First-principles data

| crystal | system | method | result |
|---|---|---|---|
| tetragonal ZrO₂ (P42/nmc) with Ge on 12.5% of cation sites in a layer-by-layer filling of adjacent cation planes normal to the polar phase's c axis | stress-free, Zr28Ge4O64 cell | r²SCAN+rVV10 | average Bader charge of Ge 2.50 e; average Bader charge of Zr 2.70 e; average Bader charge of O -1.34 e |
| Pbca-phase Hf₀.₅Zr₀.₅O₂:Ge (Ge on 6.25% of cation sites) containing uncompensated vacancies on 3.12% of O sites | stress-free, one quasi-random Hf15Zr15Ge2O62 cell | r²SCAN+rVV10 | average Bader charge of Ge 1.36 e; average Bader charge of Hf 2.72 e; average Bader charge of Zr 2.69 e; average Bader charge of O -1.35 e |
| Ge:HfO₂ in the non-polar Pbcn phase, 37.5% Ge on cation sites | stress-free, one quasi-random Hf20Ge12O64 cell | r²SCAN+rVV10 | average Bader charge of Ge 2.55 e; average Bader charge of Hf 2.73 e; average Bader charge of O -1.33 e |
| Ge-doped polar orthorhombic (Pca2_1) Hf₀.₅Zr₀.₅O₂ with Ge on 6.25% of the cation sites and uncompensated vacancies on 1.56% of the O sites | stress-free, one quasi-random Hf15Zr15Ge2O63 cell | r²SCAN+rVV10 | average Bader charge of Ge 1.92 e; average Bader charge of Hf 2.73 e; average Bader charge of Zr 2.69 e; average Bader charge of O -1.35 e |